Simulation summary

hybrid DFT (HSE06) predicts that O interstitial near the amorphous HfO₂/amorphous InGa₃Zn₂O₈ interface (depth of 0.7 Å in amorphous HfO₂ from interface 1, 1 O neighbor(s) in charge state +2, 2 Hf and 2 Zn neighbor(s) in charge state -2) (remark: one site in one model; a metastable level; includes a wider rearrangement of the stack; this method missed its lab check) has a thermodynamic transition level ε(-1/-2) relative to the valence band maximum of amorphous InGa₃Zn₂O₈ of 1.54 eV, a (-1/-2) charge transition level below the CBM of amorphous InGa₃Zn₂O₈ of 1.32 eV, a thermodynamic transition level ε(-1/-2) relative to the valence band maximum of amorphous HfO₂ of 0.99 eV and a (-1/-2) charge transition level below the CBM of amorphous HfO₂ of 4.57 eV. TASK gives a vacant O site with 2 N occupying 2 adjacent O sites, near the amorphous Al₂O₃/amorphous InGa₃Zn₂O₈ interface (in the amorphous InGa₃Zn₂O₈, 0.3 Å away from interface 1) (remark: one site in one model; a metastable level in HSE06; involves a charge at which two N have bonded as N2 or its anion; the defect moves or rebonds away from this site; includes a wider rearrangement of the stack; an unsure charge correction; the same calculation in HSE06 missed its lab check) a thermodynamic transition level ε(+6/+5) relative to the valence band maximum of amorphous InGa₃Zn₂O₈ of 1.40 eV.